{"formula": "reaction HF* → F* + H* on Al-terminated θ-CuAl2(001) precovered with 10.9 F per nm²", "case": "1.46 nm² surface supercell", "xc": "harmonic transition-state theory on RPBE//rev-vdW-DF2", "remark": "the layer has a lower arrangement that the search missed; the barrier may be too high, as the path starts above the reactants' lowest state; the surface itself rearranges; counts from the reactant's rearranged layer; the top may be too high, as its layer is in a higher form than the reactant's; the search may have missed a lower arrangement of the layer; may include a further rebuilding of the surface; any barrier to entering the layer is left out; the saddle is mainly another motion than the bond's breaking", "log10(reaction probability per collision from the gas) at 300 °C, site blocking by the layer ignored": -4.8}
{"formula": "SiOCH, modeled as methylated amorphous SiO2 with 2.8 Si-CH3 and 1.4 OH per nm²", "case": "reaction O-H* + Si2H6 → O-SiH3* + SiH4, lateral cell area 1.45 nm², under 10 Pa of gas", "xc": "transition-state theory on rev-vdW-DF2//r2SCAN+rVV10", "remark": "this method missed its lab check on sticking probabilities; one patch of a glass that a learned potential made; the slab may have a lower form; with estimated vibrations", "log k (base 10, k in s⁻¹) for the surface reaction from the adsorbed state at 250 °C": -4.9}
{"formula": "gas-phase reaction WO2I2 → WO2I + I", "xc": "a collision-limit estimate on PBE0-D3(BJ)", "remark": "not checked against measurements", "log10 k∞ (s⁻¹), upper bound, 200 °C": -17.0, "log10 k∞ (s⁻¹), upper bound, 300 °C": -11.0, "log10 k∞ (s⁻¹), upper bound, 400 °C": -6.8}
{"formula": "the reaction CH3CH2C(O)CHCCHCHCH* → CH3CHC(O)CHCCHCHCH* + H* on Ru(0001)", "xc": "r2SCAN+rVV10//rev-vdW-DF2", "remark": "the same calculation in rev-vdW-DF2 missed its lab check", "reaction barrier measured from the adsorbed reactant [eV]": 0.16}
{"formula": "wurtzite GaN", "sg": "P6_3mc, #186", "case": "C interstitial defect", "xc": "DD-RSH-CAM", "remark": "a lower state may be missing; this method missed its lab check", "highest thermodynamically stable charge state [e]": 4, "lower limit of the stable charge states [e]": -1}
{"formula": "amorphous InGaZnO_x (In/Ga/Zn molar ratio 1/2/1)", "case": "Zn atom (bonded to 5 O at 2.00 to 2.24 Å), non-defective cell, melt-quench realization 4", "xc": "r2SCAN meta-GGA", "remark": "such values missed their lab check; a learned potential made the glass", "⁶⁷Zn quadrupole coupling constant (C_Q) [MHz]": 22.0, "EFG tensor asymmetry": 0.20}
{"formula": "gas-phase I⁺ formation via e⁻ + NbI → Nb + I⁺ + 2e⁻", "xc": "ωB97M-V//ωB97X-D3(BJ)", "remark": "not checked against measurements; includes a large, rough spin-orbit shift", "thermodynamic energy threshold E_thr at 0 K [eV]": 13.42}
{"formula": "sublimation Ga2(mmp)2Cl4(s) → Ga2(mmp)2Cl4(g)", "case": "molecular solid, space group: P21/c, formula units per primitive cell: 2", "xc": "r2SCAN-D4//rev-vdW-DF2", "remark": "the same calculation in rev-vdW-DF2 missed its lab check on differences between like compounds", "static sublimation energy without vibrational contributions [kJ/mol]": 134.9, "ΔH_subl at T = 298 K [kJ/mol]": 129.8, "static sublimation energy (D4 dispersion term only) [kJ/mol]": 76.3}
{"formula": "hydroxylated α-Al2O3(0001), with 15.3 bridging OH per nm²", "case": "reaction (O)2Al(OiPr)* + H2O → (O)2Al(OH)* + iPrOH (co-reactant's ligand exchange; following O-H* + AlMe2(OiPr) → O-AlMe(OiPr)* + CH4 and then O-H* + O-AlMe(OiPr)* → (O)2Al(OiPr)* + CH4; the grafted Al is bonded to one Al, two O and one OH of the surface), 1.37 nm² cell", "xc": "rev-vdW-DF2//r2SCAN+rVV10", "remark": "r2SCAN+rVV10 missed its lab check on barriers", "activation energy with respect to the adsorbed reactant [eV]": 0.58, "transition-state energy relative to the separated reactants [eV]": -0.13, "reverse barrier from the adsorbed products [eV]": 0.34, "overall activation energy, largest rise from any state to a later one, with desorption included [eV]": 0.84}
{"formula": "bare NiSi(010), in the setting Pnma, whose b is the shortest axis", "case": "surface Si atom (bonded to 4 Ni and Si, and to N of the adsorbate; level with the adsorbate-free surface's top heavy atom) beside intact adsorbed trisilylamine, coverage 0.89 per nm²", "xc": "r2SCAN+rVV10", "remark": "the thin slab distorts; the surface is metastable, as it has a lower form; partly dissociated, with a bond stretched by over 18%; at best metastable, as a reacted form is lower", "smallest bond length d(Si–Ni) [angstrom]": 2.29, "length of the longest silicon–nickel bond [angstrom]": 2.73, "d_Si-Si [angstrom]": 2.42, "Si(surface)-N(adsorbate) bond distance [angstrom]": 1.89}
{"formula": "the gas-phase reaction Al(CH3CH(CH3)O)(CH3)2 + SiH(OSiH3)3 → Al(Si(OSiH3)3)(CH3)2 + CH3CH(CH3)OH", "case": "second reactant: a molecular model of a hydride; surface modeled: silica", "xc": "transition-state theory with Eckart tunneling on r2SCAN-D4//ωB97X-D3(BJ)", "remark": "not checked against measurements; another of the model's groups binds in the highest saddle, which may lie too low", "log₁₀ of the second-order rate constant (cm³ molecule⁻¹ s⁻¹) in the infinite-pressure limit at 100 °C": -33.1, "log₁₀ of the second-order rate constant (cm³ molecule⁻¹ s⁻¹) in the infinite-pressure limit at 200 °C": -29.6, "log₁₀ of the second-order rate constant (cm³ molecule⁻¹ s⁻¹) in the infinite-pressure limit at 300 °C": -27.3, "log₁₀ of the second-order rate constant (cm³ molecule⁻¹ s⁻¹) in the infinite-pressure limit at 400 °C": -25.6}
{"formula": "gaseous SiMe2(OSiMe3)2⁺", "case": "doublet, cation of: octamethyltrisiloxane", "xc": "ωB97X-D3(BJ)", "min. Hirshfeld spin pop., single CH3 unit": 0.00, "maximum Hirshfeld spin population on a single CH3 group": 0.67, "lowest Hirshfeld atomic spin density among the Si atoms": 0.00, "maximum Hirshfeld atomic spin population for Si": 0.14, "lowest Hirshfeld atomic spin density among the O atoms": 0.00, "maximum Hirshfeld atomic spin population for O": 0.07}
{"formula": "(0001) Al0.25Ga0.75N capped with Al2O3", "case": "N atom (bonded to 3 Ga at 1.97 to 2.02 Å and 1 Al at 2.04 Å; 2.6 Å from the defect's centre; 0.7 Å into the Al0.25Ga0.75N from the interface at the N face (000-1) of Al0.25Ga0.75N) at an O vacancy (charge +2; 1.1 Å into the amorphous Al2O3 from the interface at the N face (000-1) of Al0.25Ga0.75N) in a stack", "xc": "PBEsol ΔSCF on HSE06 geometries", "remark": "atoms' shifts narrowly missed their lab check; one small model of the interface; the glass has partly ordered; includes a wider rearrangement of the stack", "final-state term of ΔEB(N 1s) relative to the same atom in the defect-free model [eV]": -0.13}
{"formula": "MoF6 adsorbed on bare β-Ga2O3(010)", "case": "coverage 0.73 per nm², intact", "xc": "r2SCAN+rVV10", "remark": "not checked against measurements; partly dissociated, with a bond stretched by over 18%; the surface is metastable, as it has a lower form; at best metastable, as a reacted form is lower in r2SCAN+rVV10; a bond of the surface opens", "energy of adsorption, negative when adsorption is favorable [eV]": -3.11}
{"formula": "Si-I", "case": "Ta diffusing interstitially, path: the lowest for long-range travel, charge +1", "xc": "r2SCAN meta-GGA", "remark": "this method missed its lab check", "energy barrier to migration with the cell volume changed hydrostatically by -1.5% [eV]": 2.447, "energy barrier to migration with the cell volume changed hydrostatically by +1.5% [eV]": 2.211, "minimum hopping barrier among orientations at ε_biaxial = -2% in the (001) plane [eV]": 2.432, "minimum hopping barrier among orientations at ε_biaxial = +2% in the (001) plane [eV]": 2.040, "migration energy at -1% strain under uniaxial stress along [110], most favorable orientation [eV]": 2.307, "migration energy at +1% strain under uniaxial stress along [110], most favorable orientation [eV]": 2.224}
{"formula": "bare Co(0001) slab", "case": "C atom (bonded to 3 H and N; one of 2 alike) of intact adsorbed SiMe3(NMe2), surface coverage 1.19 nm⁻²", "xc": "r2SCAN on r2SCAN+rVV10 geometries", "C Bader charge (ground state) [e]": 0.25, "final-state Bader charge of C, including the core-hole charge [e]": -0.81, "Bader electron gain ΔN of the adsorbate in response to core ionization (overestimates the transferred charge)": 0.40}
{"formula": "wz-GaN with a cation-site B concentration of 8.33%", "case": "(0001) film, εxx = εyy = -3%, single SQS cell (Ga44B4N48), single ferroelectric domain", "xc": "DFT-LDA", "remark": "not checked against measurements", "piezoelectric coefficient e31 [C/m²]": -0.74, "piezoelectric coefficient e15 [C/m²]": -0.47, "e31,f [C/m²]": -0.81}
{"formula": "WI2(ads) → WI(ads) + I(ads) on Si-terminated tetragonal WSi2(112)", "xc": "RPBE//rev-vdW-DF2", "reaction barrier measured from the adsorbed reactant [eV]": 0.23}
{"formula": "amorphous Si3N4 with 4.3 NH2 and 4.3 NH per nm²", "case": "reaction [C2H3O2]* + Ru(EtCp)2 → EtCp* + [C2H3O2]Ru(EtCp) (Ru(EtCp)2 = bis(ethylcyclopentadienyl)ruthenium) at a full inhibitor layer of acetic acid (bound by AcOH + NH2* → C2H3O2* + NH3; 4.3 per nm²), less one molecule per cell,, 1.16 nm² cell, gas at 10 Pa", "xc": "transition-state theory on rev-vdW-DF2//r2SCAN+rVV10", "remark": "not checked against measurements; from a constrained structure, not a true saddle; its edge-sharing tetrahedra may be unusually reactive; one patch of a glass that a learned potential made; the slab has a lower form; with estimated vibrations", "log k (base 10, k in s⁻¹) for the surface reaction from the adsorbed state at 250 °C": -35.7}
{"formula": "gas-phase dissociative ionization e⁻ + RhCp → Rh + Cp⁺ + 2 e⁻", "xc": "B2GP-PLYP-D3(BJ)//ωB97X-D3(BJ)", "remark": "not checked against measurements; a ground state's spin is unsure; an atom's spin-orbit lowering may be too small", "thermodynamic energy threshold E_thr at 0 K [eV]": 11.42}
{"formula": "atomic Ni adsorbed on Al/Ni-terminated NiAl(110) precovered with 6.4 Al(CH3) per nm²", "case": "0.94 nm² cell", "xc": "optB88-vdW//rev-vdW-DF2", "remark": "the same calculation in rev-vdW-DF2 missed its lab check on clean surfaces", "E_f vs. bulk Ni [eV]": -0.54, "weakening of adsorption relative to the clean surface (positive if weaker) [eV]": -1.46}
{"formula": "amorphous gallium-zinc oxide (5:1 Ga:Zn)", "case": "O atom (bonded to 3 Ga; 2.94 Å from the defect) at interstitial H (charge -1; as a hydroxyl; nearest metals Ga at 2.4 Å, Ga at 2.4 Å, Zn at 2.9 Å, Ga at 2.9 Å and Ga at 3.3 Å)", "xc": "r2SCAN meta-GGA", "remark": "not checked against measurements; a learned potential made the glass; metals trap two of the electrons, and in HSE06 such forms are almost never as stable as charge +1; without the cell's charged background, about 0.2 eV higher per unit of positive charge; with the core hole its sign may differ", "O 1s binding energy shift in the initial-state approximation, relative to the O mean in the pristine film [eV]": 0.42, "defect-induced initial-state shift in the O 1s binding energy of the same atom [eV]": 0.16}
{"formula": "amorphous In-Ga-Zn oxide (In:Ga:Zn = 1:1:4)", "case": "O atom (neighbours Zn at 1.97 Å (which has 4 O), Zn at 1.99 Å (4 O), Zn at 2.01 Å (4 O), Zn at 2.03 Å (4 O)), defect-free, quenched sample 3, 1 eV broadening, energy scale calibrated to ZnO's measured peak", "xc": "r2SCAN with a full core hole", "remark": "not checked against measurements; a learned potential made the glass", "X-ray absorption cross-section σ at O K-edge peak 1 of 2 [Mb]": 1.45, "maximum cross-section σ_max of O K-edge absorption peak 2 of 2 [Mb]": 0.48}
{"formula": "aqueous conversion of [Sn(H2O)5]²⁺ (roughly square pyramidal, singlet) to [Sn(H2O)6]²⁺ (pentagonal pyramidal, singlet)", "case": "balanced with H2O(l)", "xc": "PBE0-D3(BJ)/SMD//B3LYP-D4 with no outer waters", "remark": "not checked against measurements", "change in standard Gibbs free energy at 25 °C [kJ/mol]": 8.4}